{"formula": "C40 TiSi₂ (101̄0) surface", "sg": "P6₂22", "case": "terminated by Ti over 2 Si and, on the other side, terminated by 2 Si over Si", "xc": "r2SCAN meta-GGA", "average surface energy [J/m^2]": 1.96, "directionally averaged mean tensile surface stress f [N/m]": 0.2}
{"formula": "Sr₃Ga₂As₄ (001) surface", "sg": "C2/c", "case": "terminated by a half-occupied layer of Sr over GaAs", "xc": "r2SCAN+rVV10", "average surface energy [J/m^2]": 0.71, "directionally averaged mean tensile surface stress f [N/m]": 0.4}
{"formula": "MnFe₃B₄ (001) surface", "sg": "Pmm2", "case": "terminated by Fe over B, B, Fe and Mn and, on the other side, terminated by Fe over B, B and Mn", "xc": "r2SCAN meta-GGA", "average surface energy [J/m^2]": 2.52, "directionally averaged mean tensile surface stress f [N/m]": 2.6}
{"formula": "Ag2CdSnSe3S", "sg": "Cm", "case": "(111) surface, ending in Se over Sn and, on the other side, ending in Ag over Se", "xc": "r2SCAN+rVV10", "average surface energy [J/m^2]": 0.49, "directionally averaged mean tensile surface stress f [N/m]": 0.3}
{"formula": "Y₃Mg₃Ir₂Ag (0001) surface", "sg": "P6̄2m", "case": "terminated by Mg₃Ir₂ over Y₃Ag and, on the other side, terminated by Y₃Ag over Mg₃Ir₂", "xc": "r2SCAN meta-GGA", "average surface energy [J/m^2]": 1.16, "directionally averaged mean tensile surface stress f [N/m]": 0.7}
{"formula": "cubic perovskite CaTiO₃ (210) surface", "case": "terminated by TiO₂ over CaO and, on the other side, terminated by CaO over TiO₂", "xc": "r2SCAN meta-GGA", "average surface energy [J/m^2]": 1.22, "filled surface-state level above Ev [eV]": 0.26, "directionally averaged mean tensile surface stress f [N/m]": 1.8}
{"formula": "La₆SiSe₂S₃ (001) surface", "sg": "C2/m", "case": "terminated by Se over La and, on the other side, terminated by La over S", "xc": "r2SCAN+rVV10", "average surface energy [J/m^2]": 1.24, "directionally averaged mean tensile surface stress f [N/m]": 0.4}
{"formula": "ZrCu", "sg": "Cm", "case": "(010) surface, ending in Zr over 2 Cu and, on the other side, ending in Zr2Cu2 over Zr", "xc": "r2SCAN meta-GGA", "average surface energy [J/m^2]": 1.87, "directionally averaged mean tensile surface stress f [N/m]": 1.7}
{"formula": "BaMgInAl2", "sg": "Imm2", "case": "(011) surface, ending in Ba over Al and, on the other side, ending in Mg over In", "xc": "r2SCAN meta-GGA", "average surface energy [J/m^2]": 0.84, "directionally averaged mean tensile surface stress f [N/m]": 1.0}
{"formula": "Pt₂ZrAl (101̄0) surface", "sg": "P6₃/mmc", "case": "terminated by 2 Al over Pt₂Zr and, on the other side, terminated by Pt₂Zr over Pt₂Zr", "xc": "r2SCAN meta-GGA", "average surface energy [J/m^2]": 2.07, "directionally averaged mean tensile surface stress f [N/m]": 0.9}
{"formula": "Hf2NbSi2", "sg": "P4/mbm", "case": "(110) surface, ending in Hf over 2 Nb and, on the other side, ending in Si over Hf2Si2", "xc": "r2SCAN meta-GGA", "average surface energy [J/m^2]": 2.70, "directionally averaged mean tensile surface stress f [N/m]": 2.5}
{"formula": "Ba₃NiRu₂O₉ (101̄1) surface", "sg": "P6₃/mmc", "case": "terminated by a half-occupied layer of Ni over Ba₂O₆ and, on the other side, terminated by BaO over a half-occupied layer of Ni and BaO", "xc": "r2SCAN+U", "average surface energy [J/m^2]": 0.99, "filled surface-state level above Ev [eV]": 0.15, "depth of empty surface states below the conduction band minimum [eV]": 0.18, "directionally averaged mean tensile surface stress f [N/m]": 0.6}
{"formula": "shandite-type Pd₃Tl₂S₂ (0001) surface", "case": "terminated by Tl over S and, on the other side, terminated by S over Pd₃Tl", "xc": "r2SCAN meta-GGA", "average surface energy [J/m^2]": 0.33, "directionally averaged mean tensile surface stress f [N/m]": 0.8}
{"formula": "Ho₂CuGe₆ (001) surface", "sg": "Amm2", "case": "terminated by 2 Ge over Cu and, on the other side, terminated by 2 Ge over Ho", "xc": "r2SCAN meta-GGA", "average surface energy [J/m^2]": 1.30, "directionally averaged mean tensile surface stress f [N/m]": 3.4}
{"formula": "half-Heusler TiIrSb", "sg": "F-43m", "case": "(100) surface, ending in Ir over TiSb and, on the other side, ending in TiSb over Ir", "xc": "r2SCAN meta-GGA", "average surface energy [J/m^2]": 2.19, "directionally averaged mean tensile surface stress f [N/m]": 1.7}
{"formula": "FeAl₃ (101) surface", "sg": "P4₂/mnm", "case": "terminated by a half-occupied layer of Al over Al and Al and, on the other side, terminated by a half-occupied layer of Al over Fe", "xc": "r2SCAN meta-GGA", "average surface energy [J/m^2]": 2.00, "depth of empty surface states below the conduction band minimum [eV]": 0.16, "directionally averaged mean tensile surface stress f [N/m]": 1.3}